Calculated properties

Crystal & Space group & System & Method & Result \\
\hline
aluminum indium phosphide Al$_{3}$InP$_{4}$ & Amm2, no. 38 & Ima2 order & PBE & energy of formation -0.5 eV per atom \\
vacancy-ordered double perovskite Cs$_{2}$SnCl$_{6}$ & - & +2.4% uniaxial strain along [001], other dimensions held & r2SCAN+D3(BJ) & energy relative to the unstrained cell 0.685 meV/atom; uniaxial stress, positive in tension 0.480 GPa \\